DFT results

Formula; Space group; System; Method; Remark; Result
sphalerite (ZnS); -; platinum in an interstitial position; HSE06; "a lower state may be missing; a charge may not be stable; this method missed its lab check on levels"; "zero phonon line (electron capture at charge +1) 2.60 eV; relaxation energy (electron capture at charge +1) 0.36 eV; mean phonon energy (electron capture at charge +1) 35 meV; lower bound on the Huang Rhys factor (electron capture at charge +1) 10.2; classical barrier to nonradiative capture (electron capture at charge +1) 3.49 eV; emission peak if radiative (electron capture at charge +1) 2.24 eV"
sphalerite ZnSe; -; niobium incorporated on the zinc sublattice; HSE06; -; "zero phonon line (electron capture at charge +2) 2.02 eV; relaxation energy (electron capture at charge +2) 0.29 eV; mean phonon energy (electron capture at charge +2) 25 meV; lower bound on the Huang Rhys factor (electron capture at charge +2) 11.7; classical barrier to nonradiative capture (electron capture at charge +2) 2.57 eV; emission peak if radiative (electron capture at charge +2) 1.73 eV"
cubic Al₈SbAs₇; F-43m, No. 216; titanium incorporated on the aluminum sublattice, ordered alloy, 16e, As×4 at 2.48 Å on average; HSE06; this method missed its lab check on levels; "zero phonon line (electron capture at charge +1) 1.37 eV; relaxation energy (electron capture at charge +1) 0.17 eV; mean phonon energy (electron capture at charge +1) 36 meV; lower bound on the Huang Rhys factor (electron capture at charge +1) 4.8; classical barrier to nonradiative capture (electron capture at charge +1) 2.09 eV; emission peak if radiative (electron capture at charge +1) 1.20 eV"
rhombohedral BaTiO3; R3m; interstitial W; r2SCAN with HSE06 band edges; "a lower state may be missing; an unsure finite-size correction; the guest may have taken a host atom's site"; "zero phonon line (hole capture at charge +5) 2.13 eV; relaxation energy (hole capture at charge +5) 0.60 eV; emission width at 300 K (hole capture at charge +5) 0.52 eV"